Simulation summary

## Ta3Ca2RbO10 (space group P2_1/c)
r²SCAN results
E_f: -3.18 eV per atom

## Y2MgNi2 (space group P4/mbm)
PBEsol results
bulk elastic modulus: 77 GPa

## Au4AlS4 (space group I-42m)
r²SCAN results
total magnetic moment per atom: 0.00 μB/atom

## PdRhLaSi2 (space group I-4m2)
r²SCAN results
modulus of elasticity in shear: 44 GPa
modulus of elasticity in tension: 118 GPa

## Sc2CuKSe4 (space group Cmcm)
r²SCAN results
total magnetic moment per atom: 0.00 μB/atom

## CsCl-type PdLi (space group Pm-3m)
r²SCAN results
crystallographic density Dx: 7.26 g cm⁻³
cohesive energy of the solid: 3.23 eV per atom
DOS(EF): 0.285 per eV per atom

## Ta9S2 (space group I4/mmm)
r²SCAN+rVV10 results
theoretical band-gap energy: 0.00 eV

## ThCl4 (space group I4_1/amd)
r²SCAN results
crystallographic density Dx: 4.48 g cm⁻³
decomposition energy ΔEd (compound minus competing phases): 10 meV atom⁻¹
cohesive energy of the solid: 4.71 eV per atom
lab value: density 4.62 g/cm³ (298 K), cohesive energy 4.75 eV per atom (heats of formation)